Simulation summary

monoclinic lithium yttrium chloride LiYCl4 in C2/m / rVV10 / ΔHf: -2.33 eV per atom
rhombohedral Ca2OS in R-3m / MS1 / ΔHf: -2.54 eV per atom
NaLuBi2O6 in R3 / BLYP / ΔHf: -1.83 eV per atom
orthorhombic La-Au-Zn-Ag compound La4Au2Zn5Ag in Fmm2 / DFT-PBEsol / ΔHf: -0.48 eV per atom
tetragonal gold silicide Au4Si in I-42m / DFT-PBEsol / ΔHf: -0.05 eV per atom
monoclinic In2Al4AsPSb4 in Cm / DFT-HSE06 / ΔHf: -0.28 eV per atom
Cr3Si-type Ta3Pt / DFT (LDA) / ΔHf: -0.43 eV per atom
PtPd3 in Pmm2 / PET-OMAD-S (machine-learned potential) / ΔHf: 0.01 eV per atom
orthorhombic Cu2InGaSe2S2 in Fmm2 / DFT-r2SCAN / ΔHf: -0.62 eV per atom
trigonal beryllium zinc telluride BeZnTe2 in P3m1 / DFT-r2SCAN / ΔHf: -0.48 eV per atom
CaPdAuZn in R3m / r2SCAN+SOC / ΔHf: -0.62 eV per atom
CoMgSb in F-43m / MS1 / ΔHf: -0.16 eV per atom
orthorhombic Ru-Rh-Pt-Al compound RuRhPtAl3 in Amm2 / AM05 (remark: doubtful: it includes the strain energy of another functional's geometry) / ΔHf: -0.96 eV per atom
NbAuAl in P63/mmc / MS2 / ΔHf: -0.35 eV per atom
Ti3W2V in P4/mmm / DFT-HSE06 (remark: not the ground state; doubtful: it relaxed to a cell whose proportions differ from the given one's by over 8%) / ΔHf: 0.16 eV per atom
VAu in P4/mmm / DFT-HSE06 (remark: doubtful: it includes the strain energy of another functional's geometry) / ΔHf: 0.12 eV per atom
monoclinic indium gallium aluminum nitride InGaAl2N4 in Cm / r2SCAN+D3(BJ) (remark: doubtful: it includes the strain energy of another functional's geometry) / ΔHf: -0.99 eV per atom
DyCu3Ga2 in P6/mmm / DFT-r2SCAN / ΔHf: -0.33 eV per atom
monoclinic scandium orthotantalate in C2/m / MACE-MPA-0 (machine-learned potential) / ΔHf: -3.36 eV per atom
tetragonal HfGeS in P4/nmm / DFT-PBEsol / ΔHf: -1.17 eV per atom
Ru3IrGeSi3 in R3 / PET-OMat-S (machine-learned potential) / ΔHf: -0.51 eV per atom
monoclinic barium cobalt nickel germanide Ba6Co2NiGe3 in Cm / PET-OMat-S (machine-learned potential) / ΔHf: -0.25 eV per atom
monoclinic In2Ga5N4As3 in Cm / AM05 (remark: doubtful: it includes the strain energy of another functional's geometry) / ΔHf: -0.18 eV per atom
Ag2CdGeTe4 in I-42m / r2SCAN-L / ΔHf: -0.19 eV per atom